{"formula": "WGeSi", "sg": "I4mm, tetragonal", "case": "neutral germanium antisite on the tungsten site, 27 atoms per supercell, pure elements as reference", "xc": "MS2", "remark": "doubtful: it includes the strain energy of another functional's geometry", "formation energy E_f [eV]": 4.02}
{"formula": "Li5CuCl6", "sg": "P3m1, trigonal", "case": "neutral lithium vacancy defect (site 3 of 5), 36 atoms per supercell", "xc": "PBE+U", "net magnetic moment of the simulation cell (spin only) [μB]": 1, "largest local magnetic moment (spin contribution) [μB]": 0.218}
{"formula": "NaBiTe2", "sg": "R3m, rhombohedral", "case": "(11-20) face, d_slab = 10.5 Å", "xc": "PBEsol", "mean nearest-neighbour distance [Å]": 2.918, "separation of the film's two opposite outermost atomic planes [Å]": 8.812, "min. internuclear distance [Å]": 2.754}
{"formula": "ordered HfSe0.75S1.25", "sg": "Cm, monoclinic", "case": "sheet, layer number N = 1", "xc": "SevenNet-0+D3(BJ) (machine-learned potential)", "energy of cleavage [J/m^2]": 0.42}
{"formula": "ordered Mg0.5Zn0.5Te", "sg": "P3m1, trigonal", "case": "(11-20) face, d_slab = 4.4 Å", "xc": "PET-OMat-S (machine-learned potential)", "specific surface energy [J/m^2]": 0.21}
{"formula": "B2 BeCo", "case": "(110) face, d_slab = 9.2 Å", "xc": "PBE", "mean nearest-neighbour distance [Å]": 2.230, "separation of the film's two opposite outermost atomic planes [Å]": 7.316, "min. internuclear distance [Å]": 2.218}
{"formula": "rock-salt TiN", "sg": "Fm-3m", "case": "(001) surface, 12.6 Å film", "xc": "PBEsol", "specific surface energy [J/m^2]": 1.44}
{"formula": "KF", "sg": "Fm-3m, cubic", "case": "(001) face, d_slab = 8.1 Å", "xc": "WC", "remark": "doubtful: the pseudopotential, basis or grid may have caused an error", "theoretical minimum direct band gap [eV]": 5.453, "expt.": "bulk KF (rocksalt, Fm-3m): band gap 10.7 eV"}
{"formula": "Hf3C2N", "sg": "I4/mmm, tetragonal", "case": "neutral carbon antisite on the nitrogen site, 30 atoms per supercell, pure elements as reference", "xc": "PBEsol", "formation energy E_f [eV]": 2.01}
{"formula": "MoSeTe", "sg": "P63mc", "xc": "HSE06@PBE", "theoretical band-gap energy [eV]": 1.05}
{"formula": "Ga2Al2PAs3", "sg": "P3m1, trigonal", "case": "substitutional tellurium on the arsenic site (next to 3 Al and 1 Ga), 8.33% Te doping", "xc": "PBE+D3(BJ)", "theoretical largest energy gap near the Fermi level [eV]": 0.748, "theoretical energy gap between occupied and unoccupied states [eV]": 0.000}
{"formula": "Sn4SSe2Te", "sg": "Pm, monoclinic", "xc": "rev-vdW-DF2", "mean spacing of neighbouring layers [Å]": 11.70}
{"formula": "hexagonal La2O2S", "case": "(11-20) face, d_slab = 6.0 Å", "xc": "PBEsol", "valence band maximum below the vacuum level [eV]": 4.03}
{"formula": "FeMnSSe", "sg": "R3m, rhombohedral", "xc": "SevenNet-l3i5 (machine-learned potential)", "average volume per atom [A^3/atom]": 13.9}
{"formula": "TiO2 (anatase)", "case": "(110) face, d_slab = 6.7 Å", "xc": "PBE+U", "valence band maximum below the vacuum level [eV]": 6.48, "expt.": "TiO2 (anatase, I41/amd): ionisation energy 7.3 eV (valence band maximum relative to vacuum)"}
{"formula": "BiSbSeTe2", "sg": "R3m, rhombohedral", "case": "sheet, 3-layer-thick film", "xc": "PBE+D3(BJ)", "theoretical band-gap energy [eV]": 0.29}